Simulation summary

formula	symmetry	method	remark	ΔHf [eV per atom]
Cu2MnSnTe4	#121	PBE	-	-0.14
BaHfIr6Si4	#191	SCAN	doubtful: it includes the strain energy of another functional's geometry	-0.68
In5P3Bi2	#119	optB88-vdW	doubtful: it includes the strain energy of another functional's geometry	-0.04
Mn3Pt3SbP2	#174	MACE-MPA-0 (machine-learned potential)	-	-0.30
TiVCSn	#156	revPBE	doubtful: it includes the strain energy of another functional's geometry	0.10
Cs2CuYCl6	#225	r2SCAN	-	-2.13
Co2PtIrSi4	Pm	LDA	-	-0.70
CdPb4Se5	I-4m2	PBE	-	-0.42